{"formula": "AgCu₂Br₄", "sg": "I4̄, no. 82", "case": "same cell size and shape as AgCu₂I₄", "xc": "OFR2", "N(E) within ~0.2 eV of EF [states/eV per atom]": 1.193}
{"formula": "ZrSe₅", "sg": "Cmcm, no. 63", "xc": "optPBE-vdW", "remark": "doubtful", "minimum optical phonon frequency ω_min at the Γ point (imaginary modes negative) [cm-1]": 19.75}
{"formula": "SrNiSn₂Si", "sg": "I4mm, no. 107", "xc": "PET-OMat-S (machine-learned potential)", "C44 [GPa]": 33.18, "νH": 0.297, "isotropic aggregate VP [km s⁻¹]": 4.162, "polycrystalline transverse sound velocity [km s⁻¹]": 2.235, "Debye temperature ΘD from the average sound velocity [K]": 263.7}
{"formula": "Ru", "sg": "Pm3̄n, no. 223", "xc": "GGA-PBEsol", "minimum optical phonon frequency ω_min at the Γ point (imaginary modes negative) [cm-1]": 37.47}